Computed values

Crystal; Space group; System; Functional; Remark; Result
AuSb₄; I4₁/a; -; SCAN+rVV10; -; density of states within about 0.2 eV of the Fermi energy 0.507 states/eV per atom
Sc₄AsTeSeS; P2/m; -; HSE06; doubtful; density of states within about 0.2 eV of the Fermi energy 0.363 states/eV per atom
Gd4BiSbN4; P4/mmm; on the lattice of Gd4BiSbO4; BEEF-vdW; -; "density of states within about 0.2 eV of the Fermi energy 0.519 states/eV per atom; spin polarisation of the electronic states near the Fermi level 57.84 %; largest local magnetic moment (spin contribution) 6.662 Bohr magnetons"
Cu₂CdSnSeTe₃; Cm; -; vdW-DF3-opt1; -; density of states within about 0.2 eV of the Fermi energy 0.074 states/eV per atom